Within r2SCAN+rVV10, the etch step (*Ge)GeH3 → *GeH + GeH2(g) (GeH2 leaving; once the site has reacted with 2 H2) on H/Si0.5Ge0.5(100)-(2×1) at a coverage of one H on each dimer atom (1.22 nm² cell) (remark: may include the relief of strain in an etched pit; one random arrangement of the alloy) is found to have a ΔZPE of reaction to the separated products of -0.15 eV.